{"compound": "NbW3S7Se", "space_group": "#6", "method": "DFT (LDA)", "computed bandgap energy [eV]": 0.0}